First-principles data

formula & space group & theory & max. atomic spin moment ms [μ_B] \\
\hline
IrF4 & Fdd2 & SCAN & 0.699 \\